Formula	Space group	Case	Method	Theoretical band gap [eV]
ordered WS0.75Se1.25	P3m1, #156	-1% (0001) biaxial strain	HSE06@PBE	1.34
Ti2NbN3 (titanium niobium nitride)	I4/mmm, #139	+0.75% (001) biaxial strain	PBEsol	0.00
α-Ge3N4	-	+4.5% (0001) biaxial strain	PBE0	3.38
Hf-Pt-Zn compound Hf4PtZn	C2/m, #12	-	WC	0.00